{"formula": "LaScGe", "sg": "I4/mmm, No. 139", "case": "(100)-oriented surface, film 4.3 angstroms in thickness", "xc": "PBEsol", "density of states N(E) averaged over approximately EF ± 0.2 eV [states/eV per atom]": 1.231}
{"formula": "InGa₂Al₂Sb₅", "sg": "R3m, No. 160", "case": "(112̄0)-oriented surface, film 8.8 angstroms in thickness", "xc": "PET-OMat-S+D3(BJ) (machine-learned potential)", "surface energy σ [J/m2]": 0.6}
{"formula": "ordered Sc₀.₅In₀.₅N", "sg": "R3̄m, No. 166", "case": "(101̄0)-oriented surface, film 4.7 angstroms in thickness", "xc": "PBEsol", "vacuum work function [eV]": 3.7}
{"formula": "LaYAl₂O₆", "sg": "R32, No. 155", "case": "strontium replacing yttrium, 1/4 substitution", "xc": "PBE", "cell parameter a [Å]": 5.376, "lattice parameter c [Å]": 13.03, "mean dopant-site bond length (CN = 3) [Å]": 2.483, "change in cell volume per atom [%]": 0.747}
{"formula": "LiO₄Br", "case": "sulfur replacing bromine in a sheet, 1/4 substitution", "xc": "PBE", "remark": "doubtful: it includes the strain energy of another functional's geometry", "substitution energy [eV]": -6.7}
{"formula": "Cu₆SeS₅", "sg": "P3m1, No. 156", "xc": "PBEsol", "density of states N(E) averaged over approximately EF ± 0.4 eV [states/eV per atom]": 0.313}
{"formula": "LuGaO3", "sg": "C2/m", "case": "(001) surface, 6.0 Å film", "xc": "PBEsol", "surface energy σ [J/m2]": 1.4}
{"formula": "alpha-PbO2-type germanium(IV) oxide", "case": "(100)-oriented surface, film 8.8 angstroms in thickness", "xc": "rSCAN", "electron affinity χ [eV]": 6.8}
{"formula": "ScInAl₂N₄", "sg": "I4̄, No. 82", "case": "tin replacing indium, -1% (001) epitaxial strain, dopant fraction 1/4", "xc": "PBEsol", "cell parameter a [Å]": 4.640, "lattice parameter c [Å]": 9.241, "mean dopant-site bond length (CN = 4) [Å]": 2.139, "change in cell volume per atom [%]": 0.473}
{"formula": "ordered Sc₀.₅Ga₀.₅N", "sg": "P3m1, No. 156", "case": "(112̄0)-oriented surface, film 10.2 angstroms in thickness", "xc": "PBE", "electron affinity χ [eV]": 2.5}
{"formula": "Ga4SbAs3", "sg": "P-43m", "xc": "SCAN", "mean atomic volume [Å³ per atom]": 24}
{"formula": "ordered Ge₀.₈₇₅Si₀.₁₂₅", "sg": "Pmn2₁, No. 31", "xc": "HSE06", "calculated largest gap near EF [eV]": 0.562, "calculated ε(lowest unoccupied) − ε(highest occupied) [eV]": 0.562}
{"formula": "CdZn₃S₂Se₂", "sg": "Cm, No. 8", "case": "neutral interstitial selenium, (112̄0) biaxial strain ε = +2.4% (indexed on the ordered crystal's axes), 32 atoms per cell, elemental reference states", "xc": "PET-OMAD-S+D3(BJ) (machine-learned potential)", "formation enthalpy [eV]": 1.4}
{"formula": "MgCdZnO₃", "sg": "Cm, No. 8", "xc": "PBEsol", "mean atomic volume [Å³ per atom]": 13}
{"formula": "NbTi₃O₈", "sg": "Cmmm, No. 65", "case": "neutral interstitial hydrogen atom, pure-element reservoirs, 24-atom supercell", "xc": "r²SCAN", "formation enthalpy [eV]": 0.8}
{"formula": "HgP₄", "sg": "P2₁/c, No. 14", "case": "(010)-oriented surface, film 13.0 angstroms in thickness", "xc": "PBEsol", "electron affinity χ [eV]": 4.4}